First-principles data

Q: What does DFT-r2SCAN give for PbPd2Tm2 (P4/mbm)?
A: The imaginary part of the interband dielectric function at 3 eV is 14 and the imaginary part of the interband dielectric function at 5 eV is 6.5.